{"compound": "reaction Rh(CH2CHCH2)3* + O* → Rh(CH2CHCH2)2* + CH2CH(CH2)O* on the Rh(100) surface", "method": "harmonic transition-state theory on rev-vdW-DF2", "remark": "this method missed its lab check on barriers; the barrier may be far too high, as the path may not begin at the reactant's lowest pose; the path may not begin at the reactant's pose; DFT didn't follow the whole path", "log10 of the backward rate constant in s⁻¹ (300 °C, per site at unit coverages)": 3.0}
{"compound": "the gas-phase oxidative addition TaHCp2 + Si2H6 → TaH(SiH3)2Cp2", "method": "ωB97X-D3(BJ)", "Hirshfeld charge on the Ta in the first reactant [e]": 0.24, "Si-Si distance (reacting bond in the second reactant) [Å]": 2.33, "Si-Si Mayer bond order (reacting bond in the second reactant)": 0.95, "Hirshfeld charge on the Si at the reaction site in the second reactant [e]": 0.2}